First-principles data

Hf₂O₂STe (P2₁) by MACE-MPA-0 (machine-learned potential) → shear modulus (Hill average) 36.48 GPa, Young's modulus (Hill average) 98.94 GPa, highest zone-centre vibration of the computed cell 457.5 cm⁻¹, Poisson's ratio (Hill average) 0.356, longitudinal speed of sound in a polycrystal 4.245 km/s, transverse speed of sound in a polycrystal 2.007 km/s
SSe₅Zr₃ (Cm) by PET-OMAD-S+D3(BJ) (machine-learned potential) → shear modulus (Hill average) 31.88 GPa, Young's modulus (Hill average) 77.18 GPa, Poisson's ratio (Hill average) 0.210
Cd2Zn3S4Se (R3m) by Stillinger-Weber (force field) → shear modulus (Hill average) 38.21 GPa, Young's modulus (Hill average) 98.22 GPa, elastic constant C11 129.9 GPa, elastic constant C12 49.31 GPa, elastic constant C13 47.68 GPa, elastic constant C33 137.3 GPa
SrCa3Sc2Ru2O12 (R3) by SevenNet-l3i5 (machine-learned potential) → shear modulus (Hill average) 53.08 GPa, Young's modulus (Hill average) 141.6 GPa, highest zone-centre vibration of the computed cell 745.3 cm⁻¹, energy of mixing from Sr2ScRuO6 and Ca2ScRuO6 in the R-3 structure 4.334 meV/atom
ordered In₀.₅Ga₀.₅Sb (P3m1) by PET-OMat-S+D3(BJ) (machine-learned potential) → shear modulus (Hill average) 20.45 GPa, Young's modulus (Hill average) 52.93 GPa, elastic constant C11 70.99 GPa, elastic constant C12 31.85 GPa, elastic constant C13 22.93 GPa, elastic constant C33 88.43 GPa
GeO₈SnTi₂ (Pmmm) by MACE-MPA-0 (machine-learned potential) → shear modulus (Hill average) 101.5 GPa, Young's modulus (Hill average) 259.2 GPa, highest zone-centre vibration of the computed cell 776.9 cm⁻¹
In3GaP2As2 (Pm) by r²SCAN → shear modulus (Hill average) 34.42 GPa, Young's modulus (Hill average) 87.85 GPa, energy of mixing from In2PAs and Ga2PAs in the Pmn21 structure 24.93 meV/atom, Poisson's ratio (Hill average) 0.276, Vickers hardness (empirical estimate) 5.197 GPa, longitudinal speed of sound in a polycrystal 4.682 km/s
Li₂NbO₆Ta (R3) by r²SCAN → shear modulus (Hill average) 79.39 GPa, Young's modulus (Hill average) 196.5 GPa, elastic constant C11 222.6 GPa, elastic constant C12 58.90 GPa, elastic constant C13 76.38 GPa, elastic constant C33 262.3 GPa